Calculated properties

With r²SCAN on r²SCAN+rVV10 geometries, we obtain for a slab model of the orthorhombic Pca21 HfO$_{2}$ (001) surface (free-standing, 4 cation layers) (polar axis along c, 2 H$_{2}$O adsorbed on each surface per 26 Å² cell) (remark: the same calculation in r2SCAN+rVV10 missed its lab check; includes the effect of the field from its faces' net charge; it may have no barrier to the lower form; rough, as the bare film leaves this phase; only metastable) a binding energy per adsorbed H$_{2}$O relative to the pristine film (negative for favorable binding) of -1.326 eV.